Task: estimate the rSCAN result for KRhF6 (potassium rhodium fluoride) [R-3].
Answer: maximum spin magnetic moment on a single atom 0.999 Bohr magnetons

Task: estimate the r2SCAN meta-GGA result for Rb2AgHoF6 [I4/m].
Answer: maximum spin magnetic moment on a single atom 3.882 Bohr magnetons

Q: What does DFT (PBEsol) give for MgCoC4N4Se4 [I-4]?
A: The maximum spin magnetic moment on a single atom is 2.261 Bohr magnetons.

Task: estimate the HSE06 hybrid DFT result for FeZnPb2O6 (iron zinc lead oxide) [R3].
Answer: maximum spin magnetic moment on a single atom 4.146 Bohr magnetons